Simulation summary

DFT (r2SCAN) predicts that Nb₃WMo₈ (Immm, no. 71) has an E_f of -0.10 eV atom⁻¹.

r²SCAN+rVV10 predicts that Ag₆ReCl₁₂ (R3̄, no. 148) has an E_f of -0.72 eV atom⁻¹.

DFT (r2SCAN) gives TiPdPt₄ (Cmmm, no. 65) an E_f of -0.63 eV atom⁻¹.

DFT (r2SCAN) gives Ca₂MnRh₄Sb₃ (P4̄m2, no. 115) an E_f of -0.74 eV atom⁻¹.

r²SCAN+U gives LiCrSi2O6 (P21/c) an E_f of -2.85 eV atom⁻¹.

DFT (r2SCAN) gives Eu₃Ir₂H₁₂ (P3̄m1, no. 164) an E_f of -0.66 eV atom⁻¹.

r²SCAN+rVV10 predicts that CsBi₃S₅ (Pnma, no. 62) has an E_f of -0.69 eV atom⁻¹.

DFT (r2SCAN) predicts that CsK₃Mg₂Sn₂ (Pm, no. 6) has an E_f of -0.24 eV atom⁻¹.